Calculated properties

the cubic LuMg(110)/orthorhombic Gd₃GaO₆(110) interface was studied in r2SCAN+rVV10, where its smallest cross-interface atomic separation equals 2.10 angstrom and its dipole-induced potential shift at the interface equals 1.96 eV.
Within r2SCAN+rVV10, Sc₂O₃(110) (bixbyite structure) covered by Na(110) is found to have a vertical distance across the interface of 2.15 angstrom.
Within r2SCAN+rVV10, the cubic Sc₃InN(100)/tetragonal BaS₃(001) interface is found to have a smallest cross-interface atomic separation of 2.44 angstrom and a dipole-induced potential shift at the interface of -2.30 eV.
Within DFT-r2SCAN, a-SiO₂/(B,Ba)O_x/a-HfO₂ (B:Ba = 75:25 in the interlayer) (remark: a learned potential made the glass) is found to have a threshold-voltage change (ΔV_TH) of -0.662 V, an added thickness of 2.47 angstrom and an energy per cation relative to the crystalline oxide of -0.534 eV.
the interface of In₀.₉₃₇₅Al₀.₀₆₂₅As₀.₉₃₇₅Sb₀.₀₆₂₅ with In₀.₆₈₇₅Al₀.₃₁₂₅As₀.₇₅Sb₀.₂₅ (substrate: GaSb(001)) was studied in HSE06 + SOC, where its conduction band discontinuity ΔE_c (positive if higher in the second layer) equals 0.372 eV, its valence band discontinuity ΔE_v (positive if higher in the first layer) equals -0.0653 eV, its calculated energy gap of the first layer equals 0.298 eV and its calculated energy gap of the second layer equals 0.605 eV.
the cubic C(110)/trigonal SiO₂(101̄0) interface, coincidence cell 3 was studied in r2SCAN+rVV10, where its smallest cross-interface atomic separation equals 1.41 angstrom.
the cubic GeTe(100)/hexagonal InGaO₃(112̄0) interface was studied in r2SCAN+rVV10, where its work per unit area to separate the interface into two free surfaces equals 1.05 J m⁻², its smallest cross-interface atomic separation equals 1.97 angstrom and its dipole-induced potential shift at the interface equals 0.372 eV.
the hexagonal Ti₃Se₄(101̄0)/tetragonal AlGaAs₂(100) [zincblende (110)] contact was studied in r2SCAN+rVV10 with HSE06 band edges (remark: this method failed a lab check: a barrier's change between two metals on one substrate), where its n-SBH equals 0.852 eV and its p-SBH equals 0.898 eV.